Ta9P (space group #129); r2SCAN+rVV10; calculated density: 15.80 g/cm³; ΔE vs. competing phases: 105 meV/atom; cohesive energy: 8.03 eV atom⁻¹; DOS at E_F: 1.02 per eV per atom
InAsO4·H2O (space group #2); r2SCAN meta-GGA; calculated density: 4.56 g/cm³; ΔE vs. competing phases: -2 meV/atom; cohesive energy: 4.11 eV atom⁻¹ [lab value: InAsO4(H2O) (triclinic): density = 4.598 g/cm³ (calculated from X-ray cell)]